formula, system, theory, remark, "core-level Zn 2p3/2 binding energy (from the vacuum level of the adsorbate-free surface, calibrated to one measured line) [eV]"
a-InGaZnO4 with OH coverage of 6.9 nm⁻², "Zn atom (bonded to 2 C, and to O of the surface) of intact adsorbed ZnMe2, θ = 0.86 nm⁻²", r2SCAN ΔSCF on r2SCAN+rVV10 geometries, "its lab check passed, but had no case like this; one small patch, and a learned potential made the glass; the surface is metastable, as it has a lower form; its calibration, in a metal, may not carry over", 1026.50
hydroxyl-covered wurtzite-type ZnO(0001) bearing 5.6 bridge-bonded OH groups per square nanometer, "Zn atom (in C2H5Zn; bonded to C, and to 2 O of the surface) of the adsorbed product of the step O-H* + ZnEt2 → O-ZnEt* + C2H6, θ = 0.92 nm⁻²", r2SCAN ΔSCF on r2SCAN+rVV10 geometries, "its lab check passed, but had no case like this; the slab has an unscreened polarization field; the slab's own field lowers the top's lines by roughly 0.2 eV against the substrate's; its calibration, in a metal, may not carry over; the product may have lower forms", 1024.80